Within r²SCAN+rVV10 with HSE06 band edges, I41/amd TiO2(112) on Pa-3 PtP2(110) is found to have a VBO (TiO2 relative to PtP2) of -2.66 eV and a CBO (TiO2 relative to PtP2) of -0.82 eV.